DFT results

Within r2SCAN+U, FeMnO<sub>2</sub> (Pmc2<sub>1</sub>) is found to have a density of 4.62 g/cm³ and an energy above competing phases of 57 meV/atom.
Na2Au2In (R-3m) was studied in DFT-r2SCAN, where its density equals 8.95 g/cm³, its cohesive energy equals 2.57 eV/atom and its states at Fermi level equals 0.35 per eV per atom.
Within DFT-r2SCAN, VRuO<sub>4</sub> (Cm) (no spin) is found to have a density of 5.88 g/cm³, a cohesive energy of 5.62 eV/atom and a states at Fermi level of 0.591 per eV per atom.
Within DFT-PBE, LiBO<sub>2</sub> (lithium metaborate) (Pna2<sub>1</sub>) is found to have a density of 2.80 g/cm³, an energy above competing phases of 7 meV/atom and a cohesive energy of 5.90 eV/atom. As measured, LiBO2 (P21/c) has a density of 2.18 g/cm³.
TaTiLuO<sub>6</sub> (Cc) was studied in DFT-PBE, where its density equals 7.81 g/cm³, its energy above competing phases equals 43 meV/atom and its cohesive energy equals 7.15 eV/atom.
CsGeBr<sub>2</sub>Cl (Cm) was studied in rev-vdW-DF2, where its density equals 3.99 g/cm³ and its energy above competing phases equals -1 meV/atom.
TcCoO<sub>4</sub> (I4<sub>1</sub>md) was studied in DFT-r2SCAN, where its density equals 6.28 g/cm³, its cohesive energy equals 5.17 eV/atom and its states at Fermi level equals 0.202 per eV per atom.
Within DFT-r2SCAN, LiAlAsCl7 (P63mc) is found to have a density of 2.03 g/cm³, an energy above competing phases of 37 meV/atom and a cohesive energy of 3.16 eV/atom.
Within DFT-r2SCAN, MnVB<sub>8</sub> (P2/m) is found to have a density of 4.30 g/cm³, an energy above competing phases of 61 meV/atom, a cohesive energy of 6.03 eV/atom and a states at Fermi level of 0.14 per eV per atom.
Within r2SCAN+U+rVV10, CoTeO<sub>4</sub> (Pnc2) is found to have a density of 6.31 g/cm³ and an energy above competing phases of 28 meV/atom.
BiGeTe<sub>3</sub> (P2<sub>1</sub>/c) was studied in r2SCAN+D4, where its density equals 6.59 g/cm³.
Within DFT-PBEsol, Li5Ca2Zr3N7 (R3m) is found to have a density of 4.35 g/cm³.